Calculated properties

compound; symmetry; case; method; lowest optical phonon at the zone centre (negative if imaginary) [cm⁻¹]
Sr2TeI2; P-3m1, no. 164; -; rVV10; 45.29
TaAu; P4/nmm, no. 129; [100] axis strained uniaxially by +1.2%; EAM (force field); 45.83